compound, symmetry, system, observed, functional, remark, result
Ta2NbN3, R32, +0.8% biaxial strain in the (10-10) plane, -, DFT (r2SCAN), -, lowest zone-center optical phonon frequency (negative if imaginary) 215.0 1/cm
Al₂PBr, "R3̄m, #166", at a pressure of 1.5 GPa, -, PET-OMat-S (machine-learned potential), -, volume per atom 20.3 Å³/atom
GeScSbSe₂Te₂, "I4̄m2, #119", -, -, DFT (r2SCAN), doubtful, electronic density of states near the Fermi level (within about 0.2 eV) 0.103 states/eV per atom
SiSn, P3m1, +1.5% biaxial strain in the (0001) plane, -, DFT-PBEsol, -, electronic density of states near the Fermi level (within about 0.2 eV) 0.150 states/eV per atom
LaPd₂, "P6/mmm, #191", +2% biaxial (0001) strain at constant perpendicular cell length, -, DFT-PBE, -, electronic density of states near the Fermi level (within about 0.2 eV) 0.569 states/eV per atom; mean magnitude of the group velocity on the Fermi surface 4.489 10⁵ m/s; E_strain 14.13 meV/atom; mean in-plane stress (negative in compression) 4.701 GPa
Ca3SiSe, P3m1, -, -, BLYP, -, volume per atom 31.0 Å³/atom
YbC₆, "P6₃/mmc, #194", -, -, LAK, -, electronic density of states near the Fermi level (within about 0.4 eV) 0.186 states/eV per atom
CuAu-ordered GaP₀.₅As₀.₅, "P4̄m2, #115", (001)-plane biaxial strain: -3%, -, DFT-PBEsol, -, lowest zone-center optical phonon frequency (negative if imaginary) 77.41 1/cm
RbFeTe₂, "C2/c, #15", -, -, DFT-PBE, doubtful: the gap is so narrow that the bands may be inverted, conduction-band effective mass 2.58 m_0
RhCo₃, "P6̄m2, #187", +1.2% uniaxial deformation along [0001], -, DFT-PBEsol, -, calculated band gap Eg 0.00 eV
Pb2BiTaO6, P4/mmm, -, -, DFT-PBE, without LO-TO splitting, highest Γ-point phonon frequency 705 1/cm
Pb₂RuSnO₆, "I4/m, #87", -, -, DFT-PBE, -, electronic density of states near the Fermi level (within about 0.2 eV) 0.447 states/eV per atom; spin polarization near the Fermi level -94.78 %; highest spin magnetic moment among all atomic sites 1.357 μ_B
ordered Sn₀.₅Ge₀.₅N, "Ima2, #46", (001)-plane biaxial strain: -2.25%, -, DFT (LDA), -, conduction-band effective mass 0.26 m_0
MnSe, "P6₃/mmc, #194", (101̄0)-plane biaxial strain: +0.5%, -, rSCAN, -, highest spin magnetic moment among all atomic sites 4.093 μ_B
ordered Ge₀.₅Sn₂.₅N₄, "Pm, #6", -, -, PBE0, -, calculated Eg (direct) 2.009 eV
Zn₃Sn₂Te₅, "C2/m, #12", -, -, PET-MAD-S 1.6 (machine-learned potential), -, heat of formation -0.24 eV atom⁻¹
8H-ZnS, -, -1.5% uniaxial deformation along [0001], -, DFT-PBE, -, E_strain 1.831 meV/atom; uniaxial stress σ (positive in tension) -1.727 GPa
HfFeGe, P-62m, "-3% biaxial strain in the (10-10) plane, other dimensions held", -, PET-MAD-S 1.6 (machine-learned potential), -, E_strain 36.62 meV/atom; mean in-plane stress (negative in compression) -14.07 GPa
MoNbSe4, P-6m2, -, -, PBE+D3(BJ), -, heat of formation -0.75 eV atom⁻¹
PdAuSn2, P-3m1, +1.5% uniaxial strain along [0001], -, DFT-PBE, -, cell parameter a 4.218 Å; length of lattice vector c 5.764 Å; density 10.11 g cm⁻³; average nearest-neighbor distance 2.809 Å; shortest Pd nearest-neighbour distance 2.787 Å; longest Pd bond length in the first coordination shell 2.882 Å
FeCoO₄, -, 2D sheet, -, DFT-PBE, -, net spin moment 0.50 Bohr magnetons per atom
AlBSb2, -, sheet, -, DFT (r2SCAN), -, lowest zone-center optical phonon frequency (negative if imaginary) -105.0 1/cm
Fe₄Co, "Fmmm, #69", +1.5% uniaxial deformation along [100], -, DFT-PBEsol, -, volume per atom 11.0 Å³/atom
W₂N, "I4₁/amd, #141", -, W2N (Fm-3m): formation enthalpy = -17 kcal/mol (298 K), DFT (r2SCAN), doubtful: it includes the strain energy of another functional's geometry, heat of formation -0.11 eV atom⁻¹
RhCo3Si4, R3, +0.8% biaxial strain in the (0001) plane, -, DFT-PBE, -, cell parameter a 6.420 Å; length of lattice vector c 7.812 Å; density 7.003 g cm⁻³; average nearest-neighbor distance 2.345 Å; shortest Rh nearest-neighbour distance 2.410 Å; longest Rh bond length in the first coordination shell 2.804 Å
ZrWC₂, "P6̄m2, #187", -, -, DFT-PBEsol, -, volume per atom 11.5 Å³/atom
Na₃HF₂, "C2/m, #12", +1.6% uniaxial deformation along [100], -, DFT-PBE, -, E_strain 0.580 meV/atom; uniaxial stress σ (positive in tension) 0.923 GPa
B1 InSe, -, -, -, DFT-PBEsol, -, electronic density of states near the Fermi level (within about 0.2 eV) 0.476 states/eV per atom; mean magnitude of the group velocity on the Fermi surface 8.908 10⁵ m/s; total energy with respect to the I4/mcm structure -22.67 meV/atom
Cs₂ZrI₆, "Fm3̄m, #225", -, -, DFT (LDA), -, calculated Eg (direct) 1.506 eV
SnSi11, Cm, -, -, DFT (r2SCAN), doubtful: the gap is so narrow that the bands may be inverted, harmonic mean of the directional hole effective masses 0.305 m_0
tetragonal HfO₂, -, -1.5% uniaxial deformation along [001], unstrained HfO2 (phase not stated): electronic permittivity = 4 (refractive index squared), DFT-PBEsol, -, lowest zone-center optical phonon frequency (negative if imaginary) 105.9 1/cm; average high-frequency dielectric constant 5.165
PbZn₅S₃Se₃, "Cm, #8", -, -, DFT (r2SCAN), -, density 5.154 g cm⁻³; average nearest-neighbor distance 2.396 Å; cell parameter a 14.65 Å; b-axis length 3.977 Å; length of lattice vector c 9.806 Å; β (conventional cell) 102.1 deg